| Formula | Symmetry | Theory | Result |
|---|---|---|---|
| AgAl(SeO$_{3}$)$_{2}$ | Pna2$_{1}$, no. 33 | r2SCAN shifted to the HSE06 gap | refractive index at 589 nm (along a) 1.89; refractive index at 589 nm (along b) 1.97; refractive index at 589 nm (along c) 1.96 |
| C12H21NO | P21 | r2SCAN+rVV10 shifted to the HSE06 gap | refractive index at 589 nm (at 18° from c) 1.62; refractive index at 589 nm (along b) 1.62; refractive index at 589 nm (at 30° from a) 1.68 |
| LiTcF5 | C2/c | r2SCAN shifted to the HSE06 gap | refractive index at 589 nm (at 9° from c) 1.57; refractive index at 589 nm (along b) 1.58; refractive index at 589 nm (nearly perpendicular to the bc plane) 1.58 |
| C$_{5}$H$_{13}$N$_{3}$O$_{5}$ | P2$_{1}$, no. 4 | r2SCAN+rVV10 shifted to the HSE06 gap | refractive index at 589 nm (along b) 1.53; refractive index at 589 nm (at 6° from c) 1.60; refractive index at 589 nm (nearly perpendicular to the bc plane) 1.66 |
| ZnMnTa2O8 | C2 | r2SCAN+U shifted to the HSE06 gap | refractive index at 589 nm (along b) 2.32; refractive index at 589 nm (at 27° from c) 2.36; refractive index at 589 nm (at 42° from a) 2.43 |
| RbLiPbBr$_{4}$ | P2$_{1}$/m, no. 11 | r2SCAN+rVV10 shifted to the HSE06 gap | refractive index at 589 nm (along b) 1.96; refractive index at 589 nm (nearly perpendicular to the bc plane) 2.01; refractive index at 589 nm (at 9° from c) 2.05 |
| Sc$_{2}$(TeO$_{3}$)$_{3}$ (scandium(III) tellurite) | P6$_{3}$/m, no. 176 | r2SCAN shifted to the HSE06 gap | refractive index at 589 nm (across c) 1.91; refractive index at 589 nm (along c) 1.97 |
| PrNdH$_{2}$I$_{4}$ | P-6m2, no. 187 | r2SCAN+rVV10 shifted to the HSE06 gap | refractive index at 589 nm (across c) 2.41; refractive index at 589 nm (along c) 2.38 |
| Rb$_{2}$OsBrCl$_{6}$ | P-1, no. 2 | r2SCAN+rVV10 shifted to the HSE06 gap | refractive index at 589 nm (at 25° from a) 1.48; refractive index at 589 nm (at 45° from b) 1.48; refractive index at 589 nm (at 18° from c) 1.73 |
| Sc$_{2}$Se$_{3}$ (scandium sesquiselenide) | C2/c, no. 15 | r2SCAN shifted to the HSE06 gap | refractive index at 589 nm (along b) 3.42; refractive index at 589 nm (nearly perpendicular to the bc plane) 3.50; refractive index at 589 nm (at 3° from c) 3.56 |
| InIrSe$_{3}$ | C2/m, no. 12 | r2SCAN+rVV10 shifted to the HSE06 gap | refractive index at 589 nm (at 18° from c) 2.96; refractive index at 589 nm (at 39° from a) 4.15; refractive index at 589 nm (along b) 4.64 |
| ErWO$_{4}$Br | P-1, no. 2 | r2SCAN shifted to the HSE06 gap | refractive index at 589 nm (at 15° from b) 1.94; refractive index at 589 nm (at 20° from a) 2.01; refractive index at 589 nm (perpendicular to the ab plane) 2.05 |
| TaOBr2 | C2/m | r2SCAN+rVV10 shifted to the HSE06 gap | refractive index at 589 nm (perpendicular to the bc plane) 2.27; refractive index at 589 nm (along b) 2.45; refractive index at 589 nm (along c) 2.76 |
| InV$_{2}$O$_{6}$ | P-1, no. 2 | r2SCAN+U shifted to the HSE06 gap | refractive index at 589 nm (at 44° from b) 2.37; refractive index at 589 nm (at 29° from a) 2.67; refractive index at 589 nm (at 5° from c) 2.83 |
| Li$_{2}$HgGeF$_{8}$ | C2/m, no. 12 | r2SCAN shifted to the HSE06 gap | refractive index at 589 nm (along b) 1.48; refractive index at 589 nm (nearly perpendicular to the ab plane) 1.51; refractive index at 589 nm (at 4° from a) 1.57 |
| K2NiCr2Se6 | C2/m | r2SCAN shifted to the HSE06 gap | refractive index at 589 nm (nearly perpendicular to the bc plane) 2.59; refractive index at 589 nm (along b) 2.87; refractive index at 589 nm (at 4° from c) 2.69 |